Simulation summary

Crystal & Symmetry & System & Theory & Remark & Result & experimental value \\
\hline
MoSi2-type Au2Al & I4/mmm & +1% biaxial strain in the (001) plane, other dimensions held & WC & - & N(E) within ~0.2 eV of E$_F$ 0.245 states/eV per atom; mean Fermi velocity ⟨v$_F$⟩ 11.48 10⁵ m/s & - \\
BaIr2Cu & R3m & -1.2% biaxial strain in the (0001) plane & r²SCAN-L & - & N(E) within ~0.2 eV of E$_F$ 1.048 states/eV per atom; mean Fermi velocity ⟨v$_F$⟩ 2.488 10⁵ m/s; E$_{strained}$ − E$_{unstrained}$ 7.666 meV per atom; mean biaxial stress (tension positive) -4.386 GPa & - \\
hexagonal Zr$_3$Cu$_4$Ga$_2$ & P$\bar{6}$2m, #189 & - & r²SCAN & - & N(E) within ~0.2 eV of E$_F$ 0.534 states/eV per atom & - \\
MgZr2Rh & P4mm & at 6 GPa & LDA & - & N(E) within ~0.2 eV of E$_F$ 0.456 states/eV per atom; mean Fermi velocity ⟨v$_F$⟩ 4.306 10⁵ m/s & - \\
orthorhombic Ti$_3$Pt$_2$PdCu$_2$Al & Amm2, #38 & - & mBEEF & - & N(E) within ~0.2 eV of E$_F$ 0.852 states/eV per atom & - \\
monoclinic RuAl & P2/m, #10 & - & r²SCAN+SOC & - & N(E) within ~0.2 eV of E$_F$ 0.493 states/eV per atom & - \\
rhombohedral TiTa$_4$ & R$\bar{3}$m, #166 & - & GGA-PBEsol & - & N(E) within ~0.2 eV of E$_F$ 1.523 states/eV per atom & - \\
trigonal Au$_2$AgSn$_2$ & P3m1, #156 & keeping the Pd$_2$AgSn$_2$ lattice & GGA-PBEsol & - & N(E) within ~0.2 eV of E$_F$ 0.379 states/eV per atom; ħω_p (directional average) 6.535 eV; bare in-plane plasma frequency ω$_p$,ab 7.001 eV; ħω_p,c 5.486 eV; ρ × λ (directional average) 11.78 10⁻¹⁶ Ω m²; product of resistivity and electron mean free path in the ab plane 10.52 10⁻¹⁶ Ω m² & - \\
monoclinic AgPbBi & C2/m, #12 & - & WC & doubtful: the cells may differ in a second way, such as a distortion that only some of them made, so their differences needn't come from the stated change & N(E) within ~0.2 eV of E$_F$ 0.313 states/eV per atom & - \\
trigonal BaPdBiO$_6$ & P312, #149 & - & r²SCAN & - & N(E) within ~0.2 eV of E$_F$ 0.970 states/eV per atom & - \\
trigonal Si$_2$CGe & P3m1, #156 & +0.8% biaxial strain parallel to (0001) & GGA-PBEsol & - & N(E) within ~0.2 eV of E$_F$ 0.248 states/eV per atom; mean Fermi velocity ⟨v$_F$⟩ 5.176 10⁵ m/s; ħω_p (directional average) 3.645 eV; bare in-plane plasma frequency ω$_p$,ab 4.186 eV; ρ × λ (directional average) 21.60 10⁻¹⁶ Ω m²; product of resistivity and electron mean free path in the ab plane 16.66 10⁻¹⁶ Ω m² & - \\
tetragonal NbZr$_4$Zn$_3$ & P4/mmm, #123 & - & LDA & - & N(E) within ~0.2 eV of E$_F$ 0.754 states/eV per atom & - \\
Ga3Al2N4As & Cm & - & GGA-PBEsol & - & N(E) within ~0.2 eV of E$_F$ 0.049 states/eV per atom & - \\
Rh5Ge3 & Cmmm & - & HSE & - & N(E) within ~0.2 eV of E$_F$ 0.304 states/eV per atom & - \\
trigonal TiMoSSe$_3$ & P3m1, #156 & -0.8% biaxial strain parallel to (0001) & vdW-DF3-opt2 & - & N(E) within ~0.2 eV of E$_F$ 0.299 states/eV per atom; E$_{strained}$ − E$_{unstrained}$ 1.664 meV per atom; mean biaxial stress (tension positive) -1.601 GPa & - \\
hexagonal GeSe$_2$ & P6$_3$mc, #186 & -1.5% biaxial strain parallel to (0001) & LDA & doubtful: it relaxed to a cell whose proportions differ from the given one's by over 8% & N(E) within ~0.2 eV of E$_F$ 0.312 states/eV per atom; E$_{strained}$ − E$_{unstrained}$ 3.633 meV per atom; mean biaxial stress (tension positive) -1.654 GPa & - \\
rhombohedral La$_2$PtAl$_3$ & R$\bar{3}$m, #166 & P = 2 GPa & GGA-PBEsol & - & N(E) within ~0.2 eV of E$_F$ 0.537 states/eV per atom & - \\
LaHgSi & P63/mmc & - & r²SCAN & - & N(E) within ~0.2 eV of E$_F$ 0.555 states/eV per atom; polycrystalline shear modulus in the Voigt-Reuss-Hill approximation 51.67 GPa; isotropic Young's modulus in the Voigt–Reuss–Hill (VRH) scheme 127.5 GPa; second-order elastic constant C$_{11}$ 168.2 GPa; second-order elastic constant C$_{12}$ 59.30 GPa; second-order elastic constant C$_{13}$ 41.61 GPa & - \\
orthorhombic ordered Ta$_{0.5}$Nb$_{0.5}$P & Pmm2, #25 & -1.5% biaxial strain parallel to (010) & HSE & - & N(E) within ~0.2 eV of E$_F$ 0.075 states/eV per atom; E$_{strained}$ − E$_{unstrained}$ 8.177 meV per atom; mean biaxial stress (tension positive) -5.726 GPa & - \\
orthorhombic TaIr & Pnma, #62 & - & HISS & - & N(E) within ~0.2 eV of E$_F$ 0.243 states/eV per atom & - \\
cubic Ni$_4$InGe$_3$ & Im$\bar{3}$m, #229 & - & LDA & - & N(E) within ~0.2 eV of E$_F$ 0.499 states/eV per atom & - \\
tetragonal LaPtP & I4$_1$md, #109 & - & HSE12s & - & N(E) within ~0.2 eV of E$_F$ 0.318 states/eV per atom & - \\
TiGe & Pnma & on the lattice of ZrGe & HSE & - & N(E) within ~0.2 eV of E$_F$ 0.268 states/eV per atom & - \\
A15 Fe & - & +2.4% biaxial strain parallel to (001) & optB86b-vdW & - & N(E) within ~0.2 eV of E$_F$ 1.160 states/eV per atom; spin polarization near E$_F$ -24.46 %; maximum local spin moment 2.447 Bohr magnetons & unstrained Fe (γ (fcc), Fm-3m): ordered moment = 0.7 μB (for Fe, approximate, metastable γ-Fe at low temperature) \\